Simulation summary

LaRuSi<sub>3</sub> (No. 107), (100) surface, 8.5-Å-thick slab | rev-vdW-DF2 | DOS near E<sub>F</sub> (about ±0.2 eV) 0.443 states/eV per atom
LaB<sub>12</sub> (No. 225), (001) surface, 7.6-Å-thick slab | PBE | DOS near E<sub>F</sub> (about ±0.2 eV) 0.417 states/eV per atom
AuNiSn, (001) film, about 12 Å thick, with In for the outermost Sn | LDA (remark: doubtful) | DOS near E<sub>F</sub> (about ±0.2 eV) 0.673 states/eV per atom
Fe<sub>2</sub>CuNi (No. 123), (110) surface, 5.4-Å-thick slab | PBE | DOS near E<sub>F</sub> (about ±0.2 eV) 0.891 states/eV per atom | spin polarization near the Fermi level -56.56 % | maximum spin magnetic moment on a single atom 2.923 μB
rock salt HfN, (001) surface, 13.5-Å-thick slab | PBE | DOS near E<sub>F</sub> (about ±0.2 eV) 0.269 states/eV per atom
Ni<sub>3</sub>Ga (No. 221), (111) surface, 6.2-Å-thick slab | PBE | DOS near E<sub>F</sub> (about ±0.2 eV) 1.081 states/eV per atom | spin polarization near the Fermi level -49.57 % | maximum spin magnetic moment on a single atom 0.348 μB
NiCuAl (P3m1) | PBEsol | DOS near E<sub>F</sub> (about ±0.2 eV) 0.557 states/eV per atom | average electron speed at the Fermi level 4.757 10⁵ m/s
IrAl, thin film exposing the (110) face, ~11 Å thick | LDA | DOS near E<sub>F</sub> (about ±0.2 eV) 0.310 states/eV per atom
Nb<sub>2</sub>C (No. 164), (10-10) surface, 8.1-Å-thick slab | PBE | DOS near E<sub>F</sub> (about ±0.2 eV) 0.881 states/eV per atom
hcp Ru (No. 194), (10-10) surface, 14.0-Å-thick slab | PBEsol | DOS near E<sub>F</sub> (about ±0.2 eV) 1.165 states/eV per atom
TiCo<sub>2</sub>Al (No. 123) | PBEsol | DOS near E<sub>F</sub> (about ±0.2 eV) 0.697 states/eV per atom | average electron speed at the Fermi level 2.810 10⁵ m/s
ScTaRuFe (No. 99), (110) surface, 8.7-Å-thick slab | RPBE | DOS near E<sub>F</sub> (about ±0.2 eV) 0.797 states/eV per atom | spin polarization near the Fermi level -23.43 % | maximum spin magnetic moment on a single atom 0.910 μB
WMo (P21/m), (001) surface, 5.1 Å film | r2SCAN | DOS near E<sub>F</sub> (about ±0.2 eV) 0.954 states/eV per atom
BaTaS<sub>3</sub>, thin film exposing the (10-10) face, thickness ≈ 12 Å, Te substituted for the outermost S | PBE (remark: doubtful) | DOS near E<sub>F</sub> (about ±0.2 eV) 0.325 states/eV per atom
LiIrGa<sub>2</sub>, thin film exposing the (110) face, thickness ≈ 8 Å, Mg substituted for the outermost Li | RPBE | DOS near E<sub>F</sub> (about ±0.2 eV) 0.462 states/eV per atom
FeCoB (No. 46) | PBEsol | DOS near E<sub>F</sub> (about ±0.2 eV) 0.739 states/eV per atom | spin polarization near the Fermi level -24.52 % | maximum spin magnetic moment on a single atom 1.943 μB